r2SCAN meta-GGA predicts that tantalum manganese silicide (TaMnSi4) [P4/mmm] has a density of 7.32 g/cm³, an energy above competing phases of 91 meV/atom, a cohesive energy of 5.23 eV/atom and a states at Fermi level of 0.27 per eV per atom.